| formula | space group | theory | result |
|---|---|---|---|
| titanium tantalum niobium carbide TiTa2Nb3C3 | R3, rhombohedral | PBEsol | lowest optical phonon at the zone centre (negative if imaginary) 140.8 cm⁻¹ |
| RuCo3 | R-3m | r2SCAN | formation energy 0.13 eV/atom |
| chromium phosphide CrP | I4_1md, tetragonal | TASK | density of states within about 0.2 eV of the Fermi level 0.841 states/eV per atom; mean Fermi velocity 2.637 10⁵ m/s |
| Ba4SSe3 | P4/mmm, tetragonal | PET-OMat-S (machine-learned potential) | bulk modulus 36 GPa |